Calculated properties

The ligand transfer F* + HI → I* + HF, which hands I to the added Zr atom (originally bonded to 6 F) on β-ZrF4(100) + 1 ZrF4 unit (1.54 nm² supercell) was studied in r²SCAN+rVV10, where its I-Zr distance of the newly formed bond in the product equals 2.73 Å.